1. W (Im3̄m), kink in the [11̄1]-oriented step on the (110) surface, from high-index vicinal planes (17 14 5̄) and (15 10 3̄), not reconstructed, terraces 9.2 and 8.8 Å across, interkink distances 11.8 and 10.0 Å, average over the step's two kink geometries: RPBE on rescaled PBEsol geometries (remark: the same calculation in r2SCAN+rVV10 missed its lab check) kink formation energy 416 meV, mean distance between thermal kinks (estimated at 25 °C for independent kinks) 1.5e+06 nm, mean distance between thermal kinks (estimated at 200 °C for independent kinks) 3700 nm, mean distance between thermal kinks (estimated at 400 °C for independent kinks) 180 nm